formula, system, theory, remark, mean optical permittivity
erbium-doped tetragonal HfO2 (space group P42/nmc) with Er on 12.5% of its cation sites and compensating vacancies on 3.12% of its O sites, "stress-free, one quasi-random Hf28Er4O62 cell", PBEsol, "not checked against measurements; the tetragonal cell is distorted, and is tetragonal only on average", 5.04